{"formula": "BaTi2O5", "sg": "C2", "xc": "derived from HSE06, and from the Bethe-Salpeter equation (on r2SCAN's bands, from G0W0's gap), with any spin-orbit correction", "photon energy of the first bright exciton, with its try's spin-orbit shift [eV]": 4.35}
{"formula": "HfZr3O8", "sg": "P1", "xc": "derived from HSE06, and from the Bethe-Salpeter equation (on r2SCAN's bands, from G0W0's gap), with any spin-orbit correction", "photon energy of the first bright exciton, with its try's spin-orbit shift [eV]": 5.49}